Computed values

* Fm-3m TiC(100) on Fm-3m LaP(100), fit 2: r2SCAN+rVV10 minimum distance across the interface d_min 2.68 Å, interfacial dipole energy 0.815 eV
* TaC(100) (Fm-3m) on an Au(100) (Fm-3m) substrate, lattice match 3: r2SCAN+rVV10 interfacial work of separation 1.92 J m⁻², minimum distance across the interface d_min 2.39 Å, contact potential across the interface -1.58 eV
* Pt(100) (Fm-3m) on a Ti3Al(10-10) (P63/mmc) substrate, lattice match 4: r2SCAN+rVV10 interfacial work of separation 6.33 J m⁻², minimum distance across the interface d_min 2.46 Å, contact potential across the interface 2.28 eV
* Ti(0001) (P63/mmc)/SrZn2As2(10-11) (P-3m1) interface: r2SCAN+rVV10 with HSE06 band edges (remark: this method failed a lab check: a barrier's change between two metals on one substrate) E_c − E_F at the interface 0.244 eV, E_F − E_v at the interface 0.844 eV
* Ta(110) (Im-3m) on a RbF(100) (Fm-3m) substrate, lattice match 2: r2SCAN+rVV10 minimum distance across the interface d_min 2.15 Å, interfacial dipole energy 4.87 eV
* Mg3La on top of a-HfO2: r²SCAN (remark: a learned potential made the glass) work function Φ of the detached electrode 3.06 eV
* PdSi on InGaP2(110): r2SCAN with HSE06 band edges (remark: this method failed a lab check: a barrier's change between two contacts on one III–V crystal; this method failed a lab check: a barrier's change between two nitrides or other such compounds on Si or Ge) E_c − E_F at the interface 0.930 eV, E_F − E_v at the interface 0.803 eV
* C54 TiSi2: r²SCAN r2SCAN work of adhesion to Cu(001) 2.78 J m⁻², γ_int with Cu(001) (r2SCAN) 0.79 J m⁻², ratio of work of adhesion to work of cohesion for the interface with Cu(001) (DFT-r2SCAN) 0.796